zinc-blende CdTe in F-43m, Te on Cd's site, charge 0, atom: Te with 3 Te at 2.94 Å, part of the defect / r2SCAN ΔSCF (remark: such values missed their lab check, which had only other elements) / core-level Te 3d binding-energy shift (relative to the perfect crystal): 0.62 eV / initial-state part of the Te 3d shift (relative to the perfect crystal): 0.72 eV / final-state (screening) part of the Te 3d shift (relative to the perfect crystal): -0.10 eV